Simulation summary

We ran DFT-PBEsol on UPdCu4 (F-43m) and found that its polycrystalline Poisson's ratio ν (Hill average) is 0.315, its speed of sound (longitudinal, polycrystalline) is 4.759 km s⁻¹, its polycrystalline transverse sound velocity is 2.472 km s⁻¹ and its θ_D from elastic constants is 342.8 K.
We ran BEEF-vdW on Ni₄ZrMg (F-43m, no. 216) and found that its polycrystalline Poisson's ratio ν (Hill average) is 0.296, its speed of sound (longitudinal, polycrystalline) is 5.764 km s⁻¹, its polycrystalline transverse sound velocity is 3.101 km s⁻¹ and its θ_D from elastic constants is 431.0 K.
When CoPSe (P2₁3, no. 198) (with the lattice vectors of CoPS) is calculated with DFT-r2SCAN, the polycrystalline Poisson's ratio ν (Hill average) is 0.225, the speed of sound (longitudinal, polycrystalline) is 7.759 km s⁻¹, the polycrystalline transverse sound velocity is 4.620 km s⁻¹ and the θ_D from elastic constants is 645.5 K.
We ran DFT-r2SCAN on Ni2AgPb (Fm-3m) and found that its polycrystalline Poisson's ratio ν (Hill average) is 0.399.
We ran DFT (LDA) on Cu7Ag (Fm-3m) and found that its polycrystalline Poisson's ratio ν (Hill average) is 0.337, its speed of sound (longitudinal, polycrystalline) is 5.334 km s⁻¹, its polycrystalline transverse sound velocity is 2.647 km s⁻¹ and its θ_D from elastic constants is 390.5 K.
When ScSeO (P-1) is calculated with DFT-PBEsol, the polycrystalline Poisson's ratio ν (Hill average) is 0.157, the polycrystalline transverse sound velocity is 2.686 km s⁻¹ and the θ_D from elastic constants is 343.5 K.
When Ne (Fm-3m, no. 225) is calculated with r2SCAN+D3(BJ), the polycrystalline Poisson's ratio ν (Hill average) is 0.270.
When AlPdTcTi (F-43m, no. 216) is calculated with DFT-r2SCAN, the polycrystalline Poisson's ratio ν (Hill average) is 0.272, the speed of sound (longitudinal, polycrystalline) is 6.537 km s⁻¹, the polycrystalline transverse sound velocity is 3.661 km s⁻¹ and the θ_D from elastic constants is 498.3 K.
When PtHf₃ (Pm-3n, no. 223) is calculated with DFT-PBEsol, the polycrystalline Poisson's ratio ν (Hill average) is 0.379, the speed of sound (longitudinal, polycrystalline) is 3.637 km s⁻¹, the polycrystalline transverse sound velocity is 1.606 km s⁻¹ and the θ_D from elastic constants is 202.2 K.
When CoRuAgCu (Pmm2) is calculated with DFT-PBEsol, the polycrystalline Poisson's ratio ν (Hill average) is 0.361, the speed of sound (longitudinal, polycrystalline) is 5.128 km s⁻¹, the polycrystalline transverse sound velocity is 2.394 km s⁻¹ and the θ_D from elastic constants is 340.1 K.
We ran DFT-PBEsol on Hf3ZrN4 (Pm-3m) and found that its polycrystalline Poisson's ratio ν (Hill average) is 0.252, its speed of sound (longitudinal, polycrystalline) is 6.449 km s⁻¹, its polycrystalline transverse sound velocity is 3.712 km s⁻¹ and its θ_D from elastic constants is 544.8 K.
When Ta2MoRe (Fm-3m) is calculated with DFT-r2SCAN (remark: doubtful), the polycrystalline Poisson's ratio ν (Hill average) is 0.305 and the speed of sound (longitudinal, polycrystalline) is 5.175 km s⁻¹.